Relaxed structures from a DFT study of C on N's site next to Hf on Al's site in AlN (P63mc)

They can include metastable forms, forms that only their symmetry keeps from distorting, and reference structures, such as a clean host or a free molecule. Many lattices were held, and may come from another functional. Learned potentials proposed many of the starting structures, and made any amorphous part.

A supercell with the defect (35 Al, 1 C, 1 Hf and 35 N atoms), relaxed in r2SCAN:
72
Lattice="-7.7678 -2.6908 -4.9789 7.7678 2.6908 -4.9789 4.6607 -8.0725 4.9789" pbc="T T T"
N -1.564 -0.917 -8.052
N 1.565 -0.873 -8.061
Al 0.03 -1.749 -7.457
N 1.589 -4.478 -5.562
N 4.653 -4.501 -5.579
N -3.134 -1.777 -5.566
N 0.015 -1.771 -5.566
N 3.09 -1.803 -5.581
N 4.658 0.911 -5.58
C -1.553 -4.487 -5.527
Al 1.55 -6.275 -4.984
Al 4.649 -6.288 -4.978
Al -3.136 -3.576 -4.956
Al 0.029 -3.573 -4.957
Al 3.125 -3.585 -4.975
Al -1.562 -0.911 -4.983
Al 1.554 -0.888 -4.975
Al 4.623 -0.876 -5.044
Al 6.204 1.795 -4.977
N -4.623 -6.275 -3.089
N 1.56 -6.279 -3.085
N 4.645 -6.316 -3.08
N 7.774 -6.299 -3.083
N 6.217 -3.76 -3.146
N 3.128 -3.581 -3.072
N -1.566 -0.898 -3.086
N 1.523 -0.885 -3.081
N 4.512 -0.816 -3.147
N 7.919 -0.814 -3.147
N -1.547 -6.298 -3.039
N -3.12 -3.581 -3.039
N 0.026 -3.574 -3.035
Hf 6.214 -1.796 -2.585
Al -3.1 -7.189 -2.491
Al 0.009 -7.171 -2.489
Al 3.096 -7.192 -2.485
Al 6.219 -7.171 -2.485
Al -4.667 -4.487 -2.495
Al -1.549 -4.486 -2.528
Al 1.572 -4.49 -2.491
Al 4.643 -4.545 -2.477
Al 7.794 -4.534 -2.476
Al -3.109 -1.794 -2.49
Al -0.016 -1.778 -2.49
Al 3.045 -1.787 -2.476
Al 9.386 -1.786 -2.479
Al 4.618 0.936 -2.476
N -1.561 -9.856 -0.591
N 0.022 -7.179 -0.6
N 3.102 -7.19 -0.589
N 6.219 -7.175 -0.588
N 1.58 -4.496 -0.602
N 4.657 -4.524 -0.586
N 7.782 -4.511 -0.587
N 10.868 -4.489 -0.591
N -0.012 -1.768 -0.599
N 3.069 -1.789 -0.583
N -1.549 -4.485 -0.548
Al -1.548 -6.325 -0.063
Al 0.047 -3.563 -0.066
Al -0.009 -8.963 0.004
Al 1.561 -6.281 0.001
Al 4.654 -6.302 0.004
Al 7.767 -6.283 0.006
Al 3.126 -3.587 -0.005
Al 6.217 -3.621 0.022
Al 1.539 -0.882 0.004
N 1.548 -6.272 1.906
N 4.649 -6.288 1.9
N 7.745 -6.258 1.899
Al 3.103 -7.183 2.491
Al 6.203 -7.168 2.491

A supercell with the defect (35 Al, 1 C, 1 Hf and 35 N atoms), relaxed in HSE06:
72
Lattice="-7.7678 -2.6908 -4.9789 7.7678 2.6908 -4.9789 4.6607 -8.0725 4.9789" pbc="T T T"
N -1.564 -0.917 -8.051
N 1.565 -0.873 -8.061
Al 0.03 -1.749 -7.457
N 1.59 -4.478 -5.562
N 4.653 -4.501 -5.578
N -3.134 -1.777 -5.565
N 0.015 -1.77 -5.565
N 3.09 -1.803 -5.58
N 4.658 0.911 -5.579
C -1.553 -4.486 -5.531
Al 1.55 -6.275 -4.984
Al 4.649 -6.288 -4.979
Al -3.136 -3.576 -4.957
Al 0.029 -3.573 -4.958
Al 3.125 -3.585 -4.974
Al -1.562 -0.912 -4.984
Al 1.555 -0.888 -4.975
Al 4.623 -0.876 -5.045
Al 6.203 1.795 -4.977
N -4.624 -6.275 -3.088
N 1.56 -6.279 -3.085
N 4.645 -6.316 -3.08
N 7.774 -6.299 -3.082
N 6.217 -3.756 -3.145
N 3.129 -3.581 -3.071
N -1.566 -0.897 -3.086
N 1.524 -0.884 -3.08
N 4.515 -0.818 -3.146
N 7.915 -0.816 -3.145
N -1.547 -6.298 -3.039
N -3.119 -3.582 -3.038
N 0.026 -3.574 -3.035
Hf 6.214 -1.796 -2.586
Al -3.1 -7.189 -2.492
Al 0.009 -7.171 -2.49
Al 3.096 -7.193 -2.485
Al 6.219 -7.171 -2.485
Al -4.667 -4.487 -2.495
Al -1.549 -4.486 -2.529
Al 1.572 -4.49 -2.491
Al 4.643 -4.545 -2.477
Al 7.794 -4.534 -2.476
Al -3.109 -1.794 -2.491
Al -0.016 -1.778 -2.49
Al 3.045 -1.787 -2.475
Al 9.386 -1.785 -2.479
Al 4.618 0.936 -2.476
N -1.561 -9.856 -0.59
N 0.022 -7.179 -0.6
N 3.101 -7.191 -0.588
N 6.219 -7.174 -0.588
N 1.58 -4.496 -0.602
N 4.657 -4.525 -0.586
N 7.782 -4.511 -0.586
N 10.868 -4.489 -0.59
N -0.012 -1.768 -0.599
N 3.068 -1.789 -0.583
N -1.549 -4.485 -0.547
Al -1.548 -6.325 -0.064
Al 0.047 -3.562 -0.067
Al -0.01 -8.963 0.003
Al 1.561 -6.281 0.001
Al 4.654 -6.302 0.004
Al 7.767 -6.284 0.005
Al 3.126 -3.587 -0.006
Al 6.217 -3.622 0.021
Al 1.538 -0.882 0.004
N 1.548 -6.272 1.907
N 4.649 -6.288 1.9
N 7.745 -6.259 1.899
Al 3.103 -7.183 2.491
Al 6.203 -7.168 2.491

A supercell with the defect (35 Al, 1 C, 1 Hf and 35 N atoms), relaxed in PBEsol:
72
Lattice="-7.7678 -2.6908 -4.9789 7.7678 2.6908 -4.9789 4.6607 -8.0725 4.9789" pbc="T T T"
N -1.565 -0.917 -8.05
N 1.564 -0.873 -8.06
Al 0.028 -1.75 -7.456
N 1.59 -4.478 -5.561
N 4.653 -4.501 -5.578
N -3.135 -1.778 -5.564
N 0.015 -1.771 -5.564
N 3.09 -1.804 -5.581
N 4.659 0.912 -5.579
C -1.553 -4.487 -5.533
Al 1.55 -6.274 -4.984
Al 4.649 -6.287 -4.978
Al -3.137 -3.576 -4.958
Al 0.029 -3.572 -4.959
Al 3.126 -3.585 -4.974
Al -1.562 -0.913 -4.984
Al 1.556 -0.888 -4.975
Al 4.625 -0.878 -5.048
Al 6.203 1.796 -4.976
N -4.624 -6.276 -3.088
N 1.561 -6.279 -3.085
N 4.645 -6.316 -3.079
N 7.773 -6.298 -3.082
N 6.217 -3.757 -3.147
N 3.129 -3.58 -3.071
N -1.567 -0.897 -3.086
N 1.524 -0.884 -3.08
N 4.515 -0.818 -3.148
N 7.916 -0.816 -3.147
N -1.547 -6.298 -3.04
N -3.12 -3.582 -3.039
N 0.026 -3.574 -3.036
Hf 6.214 -1.796 -2.591
Al -3.1 -7.19 -2.492
Al 0.011 -7.171 -2.49
Al 3.096 -7.193 -2.484
Al 6.219 -7.17 -2.485
Al -4.668 -4.488 -2.496
Al -1.549 -4.486 -2.531
Al 1.573 -4.49 -2.492
Al 4.643 -4.543 -2.475
Al 7.794 -4.532 -2.475
Al -3.109 -1.794 -2.491
Al -0.016 -1.777 -2.491
Al 3.047 -1.788 -2.474
Al 9.384 -1.787 -2.478
Al 4.619 0.935 -2.475
N -1.561 -9.855 -0.59
N 0.023 -7.178 -0.6
N 3.101 -7.192 -0.587
N 6.219 -7.174 -0.587
N -1.549 -4.485 -0.552
N 1.581 -4.497 -0.601
N 4.657 -4.525 -0.585
N 7.782 -4.511 -0.585
N 10.868 -4.489 -0.589
N -0.013 -1.767 -0.599
N 3.068 -1.789 -0.581
Al -1.547 -6.323 -0.066
Al 0.046 -3.564 -0.069
Al -0.011 -8.962 0.004
Al 1.562 -6.28 0.003
Al 4.654 -6.303 0.005
Al 7.768 -6.284 0.006
Al 3.126 -3.587 -0.005
Al 6.217 -3.622 0.02
Al 1.537 -0.881 0.004
N 1.548 -6.272 1.908
N 4.649 -6.289 1.901
N 7.745 -6.259 1.9
Al 3.102 -7.183 2.492
Al 6.204 -7.168 2.492

A supercell with the defect (35 Al, 1 C, 1 Hf and 35 N atoms), relaxed in RPBE:
72
Lattice="-7.7678 -2.6908 -4.9789 7.7678 2.6908 -4.9789 4.6607 -8.0725 4.9789" pbc="T T T"
N -1.565 -0.919 -8.05
N 1.565 -0.872 -8.061
Al 0.029 -1.748 -7.457
N 1.589 -4.478 -5.56
N 4.652 -4.501 -5.579
N -3.135 -1.779 -5.564
N 0.015 -1.772 -5.564
N 3.089 -1.804 -5.581
N 4.659 0.913 -5.579
C -1.553 -4.486 -5.522
Al 1.549 -6.274 -4.985
Al 4.649 -6.287 -4.978
Al -3.136 -3.577 -4.956
Al 0.029 -3.573 -4.957
Al 3.126 -3.585 -4.974
Al -1.562 -0.913 -4.984
Al 1.555 -0.888 -4.975
Al 4.624 -0.877 -5.049
Al 6.203 1.796 -4.976
N -4.622 -6.275 -3.089
N 1.561 -6.279 -3.086
N 4.644 -6.318 -3.08
N 7.774 -6.299 -3.082
N 6.217 -3.764 -3.149
N 3.13 -3.58 -3.071
N -1.567 -0.897 -3.087
N 1.523 -0.884 -3.08
N 4.509 -0.815 -3.15
N 7.922 -0.812 -3.149
N -1.547 -6.299 -3.038
N -3.12 -3.582 -3.037
N 0.028 -3.574 -3.034
Hf 6.214 -1.796 -2.585
Al -3.1 -7.19 -2.492
Al 0.011 -7.17 -2.49
Al 3.095 -7.194 -2.484
Al 6.219 -7.17 -2.485
Al -4.668 -4.488 -2.496
Al -1.549 -4.486 -2.533
Al 1.574 -4.49 -2.492
Al 4.643 -4.546 -2.476
Al 7.795 -4.534 -2.475
Al -3.109 -1.794 -2.491
Al -0.017 -1.777 -2.491
Al 3.045 -1.788 -2.475
Al 9.386 -1.786 -2.478
Al 4.617 0.936 -2.475
N -1.561 -9.855 -0.59
N 0.024 -7.179 -0.6
N 3.101 -7.192 -0.587
N 6.219 -7.174 -0.587
N -1.549 -4.485 -0.552
N 1.582 -4.497 -0.602
N 4.658 -4.524 -0.585
N 7.781 -4.51 -0.585
N 10.867 -4.489 -0.59
N -0.013 -1.766 -0.599
N 3.069 -1.789 -0.581
Al -1.548 -6.324 -0.068
Al 0.047 -3.563 -0.071
Al -0.01 -8.962 0.004
Al 1.562 -6.28 0.002
Al 4.654 -6.303 0.004
Al 7.767 -6.284 0.006
Al 3.127 -3.587 -0.006
Al 6.217 -3.621 0.022
Al 1.537 -0.881 0.004
N 1.548 -6.271 1.908
N 4.648 -6.289 1.9
N 7.744 -6.257 1.899
Al 3.102 -7.183 2.491
Al 6.203 -7.168 2.491
